Calculated properties

Crystal, System, Functional, Remark, Result
"hydroxylated α-Al2O3(0001), with 15.3 bridging OH per nm², then modified (OH replaced by Cl: 15.3 per nm²)", "recoil ejection of Al2Cl5 from the surface, kick along the outward normal to the group Al2Cl5 as a whole, which has 2 Al-Cl bonds to the surface and whose Al lies 1.71 Å below the highest atom, 1.37 nm² cell at 0 K, one trajectory after a recoil of 3.395 eV, the departing fragment being the kicked atoms with any ligands that hung on them, less any that have broken away", r2SCAN molecular dynamics, -, backward pull on the departing fragment at 266.04 fs 0.25 eV/Å; backward pull on the departing fragment at 317.03 fs 0.34 eV/Å; backward pull on the departing fragment at 368.03 fs 0.23 eV/Å; backward pull on the departing fragment at 425.03 fs 0.72 eV/Å; backward pull on the departing fragment at 497.03 fs 0.98 eV/Å; backward pull on the departing fragment at 617.02 fs 0.57 eV/Å
clean m-HfO₂(1̄11), "recoil ejection of Hf from the surface, kick 25° from the outward normal at a random open azimuth to the Hf atom, which has 6 Hf-O bonds to the surface and lies 0.91 Å below the highest atom, 1.31 nm² cell at 0 K, one trajectory after a recoil of 28.91 eV, the departing fragment being the kicked atoms with any ligands that hung on them, less any that have broken away", r2SCAN molecular dynamics, "may be off, as the trajectory didn't conserve energy well", backward pull on the departing fragment at 94.41 fs 4.14 eV/Å; backward pull on the departing fragment at 120 fs 0.69 eV/Å; backward pull on the departing fragment at 152.74 fs -1.68 eV/Å; backward pull on the departing fragment at 186.73 fs -3.80 eV/Å; backward pull on the departing fragment at 218.57 fs 1.81 eV/Å; backward pull on the departing fragment at 260.73 fs -2.96 eV/Å
α-cristobalite SiO2(101) with 4.9 Si-CH3 per nm², "recoil ejection of Si(CH3) from the surface, outward-normal kick to Si(CH₃) (3× Si-O surface bonds, Si at −2.42 Å relative to the highest atom), 1.63 nm² cell area, 0 K, one trajectory, 27.35 eV recoil, fragment comprising the kicked atoms and ligands that remained bound to them, less any that dissociated", r2SCAN molecular dynamics, -, backward pull on the departing fragment at 259.41 fs 1.94 eV/Å; backward pull on the departing fragment at 302.91 fs -0.91 eV/Å